DFT results

| formula | space group | theory | formation energy [eV per atom] | measured |
|---|---|---|---|---|
| Ni3Al2Te2 | No. 166 | DFT (PBEsol) | -0.46 | - |
| Y16CuSi11 | No. 81 | r2SCAN meta-GGA | -0.75 | - |
| YCu3I6 | P-31c | r2SCAN meta-GGA | -0.75 | - |
| gallium(III) arsenate | No. 14 | r2SCAN+rVV10 | -1.68 | GaAsO4 (P3121): formation enthalpy -240.6 kcal/mol (298 K) |
| MgZn3O4 | No. 31 | r2SCAN+rVV10 | -1.98 | - |
| RbLi2Bi3Se3S3 | C2/m | r2SCAN+rVV10 | -0.85 | - |
| Al2SnO4 | Cm | r2SCAN meta-GGA | -2.59 | - |
| LiVSiS3 | No. 162 | r2SCAN+rVV10 | -1.17 | - |
| Cu8Cd3AlSn3MoSe12S4 | No. 6 | r2SCAN meta-GGA | -0.46 | - |
| Zr6PtCd | No. 210 | r2SCAN meta-GGA | -0.35 | - |
| Ag8V7MoF48 | No. 12 | r2SCAN meta-GGA | -2.52 | - |
| magnesium aluminium oxide | No. 166 | r2SCAN meta-GGA | -3.10 | MgAl2O4 (spinel, Fd-3m): formation enthalpy -2303.6 kJ/mol (298 K) |
| Sc2MgC | P63/mmc | r2SCAN meta-GGA | -0.36 | - |
| AgMg3GaTe5 | No. 4 | r2SCAN+rVV10 | -0.72 | - |
| Cu3Sn2Sb2 | No. 164 | r2SCAN meta-GGA | 0.06 | - |
| NaPdVO4 | No. 91 | r2SCAN meta-GGA | -1.85 | - |